First-principles data

[Pt(C3H4N2)(OH)(H2O)2]+ (solvent: water), square planar, singlet, ligand bound by 1 ring N, protonated at ring N; ligand, in any protonation state: imidazole by B3LYP-D4/C-PCM with no outer waters -> bond distance between the platinum centre and the N donor in the ligand ring 1.988 angstrom, d(Pt–OH) 1.978 angstrom, length of the shortest Pt–OH₂ bond 2.096 angstrom, maximum Pt–O(water) bond length 2.112 angstrom
[Pt(CH3N5)(OH)(H2O)2]+ (solvent: water), square planar, singlet, ligand bound by 1 ring N, protonated at ring N; ligand, in any protonation state: 5-aminotetrazolate by B3LYP-D4/C-PCM with no outer waters -> bond distance between the platinum centre and the N donor in the ligand ring 1.994 angstrom, d(Pt–OH) 1.993 angstrom, length of the shortest Pt–OH₂ bond 2.081 angstrom, maximum Pt–O(water) bond length 2.104 angstrom